Simulation summary

AlN(0001), with three F for every four top Al atoms, after adsorbing 2.0 HF per nm², 1.00 nm² cell by r²SCAN+rVV10 (remark: a rebuilt layer, which a real surface needn't reach; from a provisional projection; the polar slab has an unscreened field) => mean H-N ICOHP for added H bonded to 1 N -8.87 eV, avg. H-N bond order from ICOBI, added H on 1 N 0.83
GaN(10-10) + 4.1 H/nm² (adsorbed on the bare surface), simulation cell with a 0.99 nm² cross-section parallel to the surface by r²SCAN+rVV10 (remark: from a provisional projection) => mean H-N ICOHP for added H bonded to 1 N -8.72 eV, avg. H-N bond order from ICOBI, added H on 1 N 0.86